DFT results

PET-OMAD-S (machine-learned potential) run on ordered Ga0.5Al0.5As0.5Sb0.5 (space group R3m), +0.8% equibiaxial strain in (0001) finished: volume = 26 Å³ per atom
r2SCAN meta-GGA run on ordered Ga0.4Al0.6As (space group C2) finished: volume = 23 Å³ per atom
DFT-LDA run on PtHfSe4 (space group C2/m), -0.8% equibiaxial strain in (100) finished: volume = 22 Å³ per atom
DFT (PBE) run on NiCu2Ir (space group P3m1) finished: volume = 13 Å³ per atom